Zr3Sn [Pm-3m] by HISS → calculated electronic band gap 0.00 eV; vs experiment: Zr3Sn (A15, Pm-3n): band gap 0 eV (a metal, no gap)
LaRuZnB2 [I-4m2] by mBEEF → calculated electronic band gap 0.00 eV
Al4NP2As [Pmm2], +0.5% uniaxial strain along [001] by HISS+SOC → calculated electronic band gap 1.83 eV
Ti5Pd [Cmmm], +2% uniaxial strain parallel to [100] by HSE06 hybrid DFT → calculated electronic band gap 0.00 eV
KLaTl2I6 [R3] by HSE06 hybrid DFT → calculated electronic band gap 3.98 eV
orthorhombic GeS, -1.6% uniaxial strain parallel to [001] by HSE06 hybrid DFT → calculated electronic band gap 1.74 eV; vs experiment: unstrained GeS (Pnma): band gap 1.65 eV
Bi2Te3-type In2Te3 [R-3m] by M06-SX → calculated electronic band gap 0.00 eV; vs experiment: In2Te3 (α, F-43m): band gap 1.2 eV (0 K)
NaCdP [F-43m] by HSE06 hybrid DFT → calculated electronic band gap 0.89 eV
ZrHfNbN3 [P3m1], ε_biax = -0.75% in the (0001) plane by r2SCAN meta-GGA → calculated electronic band gap 0.00 eV
ZrAl [P4/mmm] by WC → calculated electronic band gap 0.00 eV; vs experiment: ZrAl (Cmcm): band gap 0 eV (metallic, no gap)
CuHf3N4 [Pm-3m] by HSE06 hybrid DFT → calculated electronic band gap 0.00 eV
BaSr2S3 [Immm] by WC → calculated electronic band gap 1.57 eV